Within r²SCAN, monoclinic In6O3N2 [C2/m] is found to have an average of the 5 shortest interatomic distances from the In site of 2.454 Å.

In6Se5 [C2/m] was studied in PBEsol, where its average of the 5 shortest interatomic distances from the In site equals 2.933 Å.